{"formula": "diamond cubic Si", "case": "Mg interstitial, net charge +2 e", "xc": "DFT-r2SCAN", "remark": "such values missed their lab check; one k-point can split like atoms by about 0.3 eV; the frozen core may make Si's shifts 10 to 20% too large", "initial-state chemical shift of the Si 2p binding energy with respect to the defect-free host, averaged over 4 atoms located 2.5 Å from the center of the defect [eV]": 1.05, "initial-state chemical shift of the Si 2p binding energy with respect to the defect-free host, averaged over 6 atoms located 2.8 Å from the center of the defect [eV]": 0.89, "initial-state chemical shift of the Si 2p binding energy with respect to the defect-free host, averaged over 5 atoms located 4.5 Å from the center of the defect [eV]": 0.53}
{"formula": "gaseous Mo(EtCp)(CO)2⁻", "case": "singlet, anion of: dicarbonyl(ethylcyclopentadienyl)molybdenum", "xc": "PBE0-D3(BJ)//ωB97X-D3(BJ)", "singlet-to-triplet electronic energy change [eV]": 0.18}